{"compound": "Ca4GeTe3Se2", "space_group": "P1", "method": "vdW-DF3-opt2", "remark": "doubtful: it includes the strain energy of another functional's geometry", "mixing energy relative to Ca4GeSe5 and Ca4GeTe5 in the I4 structure [meV atom⁻¹]": 24.14}